First-principles data

We ran ωB97X-D3(BJ) on gaseous RuCl3Br⁻ (quartet, anion of: bromotrichlororuthenium) and found that its zero-point vibrational energy is 0.114 eV and its harmonic wavenumber of the highest-frequency mode is 368 cm⁻¹.

When gaseous TaClBr3⁺ (singlet, cation of: tribromochlorotantalum) is calculated with ωB97X-D3(BJ), the zero-point vibrational energy is 0.119 eV, the lowest harmonic frequency is 81 cm⁻¹ and the harmonic wavenumber of the highest-frequency mode is 473 cm⁻¹.